Calculated properties

Calculations on the (100) surface plane of As2 Ba1 Ca1 Cd1 in Cmc2₁ (thickness t = 6.6 Å) with HSE06 yield a theoretical band gap of 0.97 eV.
With HSE06, we obtain for the (10-10) surface of ScTi3In3 in P63/m (14.2 Å film) a theoretical band gap of 0.00 eV.
Calculations on a (100) surface slab of Au2 Ca1 In2 (film thickness ~9 Å, plane indexed on the ordered lattice, Si replacing the outermost In atoms) with HSE06 yield a theoretical band gap of 0.00 eV.
With r2SCAN, we obtain for the (010) surface plane of Cr1 Ti1 V4 in C2/m (thickness t = 4.1 Å) a theoretical band gap of 0.00 eV.
With r2SCAN, we obtain for Ba1 Hg1 K1 Sb1 in F4̄3m (remark: doubtful: the k-points may have missed a band edge, or a crossing of bands) a theoretical band gap of 1.24 eV.
Calculations on a (101) surface slab of Ni4 Sn2 Sr1 (thickness ~8 Å, Pt replacing the outermost Ni atoms) with HSE06 yield a theoretical band gap of 0.00 eV.
With HISS, we obtain for the (0001) surface plane of Co2 Sn3 in P6₃/mmc (thickness t = 12.6 Å) a theoretical band gap of 0.00 eV.
Calculations on a (001) surface slab of Al2 Co1 Ni2 (film thickness ~7 Å, plane indexed on the ordered lattice, Ag replacing the outermost Ni atoms) with HSE06 yield a theoretical band gap of 0.00 eV.
Calculations on a nanosheet of Mn3 Pt1 S8 in R3̄m (2 ML) with HSE06 yield a theoretical band gap of 0.71 eV.
Calculations on ordered Sn₁.₅Si₁.₅N₄ in Cc with revPBE0 yield a theoretical band gap of 3.63 eV.
With AM05, we obtain for Ba8 Mg1 in I4/mmm a theoretical band gap of 0.00 eV.
Calculations on the (010) surface of Rb2TiBr4I2 in C2/m (15.0 Å film) with AM05 yield a theoretical band gap of 1.23 eV.
Calculations on the (100) surface plane of Cu1 Zr8 in I4/mmm (thickness t = 9.5 Å) with r2SCAN yield a theoretical band gap of 0.00 eV.
Calculations on Cd2 Cs1 P2 Rb1 in P3̄m1 with HISS yield a theoretical band gap of 1.24 eV.
Calculations on the (110) surface plane of Fe1 Mg1 Sc2 in P4/mmm (thickness t = 6.6 Å) with HSE06 yield a theoretical band gap of 0.00 eV.
Calculations on the (110) surface plane of Ag5 Se1 Te2 in C2/c (thickness t = 8.7 Å) with HSE03 yield a theoretical band gap of 0.16 eV.